DFT results

InGaZnO<sub>4</sub> in the amorphous phase, O atom (bonded to 3 In and 1 Ga; 3.62 Å from the defect) at an O vacancy holding one H (charge +1; as H on metal; the missing O was bonded to 1 In, 1 Ga and 2 Zn; nearest metals Ga at 2.0 Å, Zn at 2.2 Å, Zn at 2.4 Å, In at 3.0 Å and Ga at 3.1 Å) | DFT-r2SCAN (remark: such values missed their lab check; a learned potential made the glass) | ¹⁷O quadrupolar coupling constant C_Q -2.42 MHz | quadrupolar asymmetry parameter η<sub>Q</sub> 0.81